DFT results

triclinic C11H12O6 (space group P-1) was studied in r²SCAN + spin-orbit coupling, where its VB spin splitting equals 0.00 meV, its k-linear spin-splitting coefficient of the valence band equals 0.00 eV Å, its conduction-electron spin splitting equals 0.00 meV and its SOC-induced spin-splitting parameter α (conduction band) equals 0.00 eV Å.